Simulation summary

## Se vacancy with added 2 H near the interface of amorphous HfO2 on monolayer WSe2, interface 1, 1.6 Å deep in the monolayer WSe<sub>2</sub>
TASK results
remark: one site in one model; shallow levels aren't counted
q<sub>stable</sub> at E<sub>F</sub> = E<sub>V</sub>(monolayer WSe<sub>2</sub>): 2 e
stable charge state with the Fermi level at the conduction band minimum of monolayer WSe<sub>2</sub>: -1 e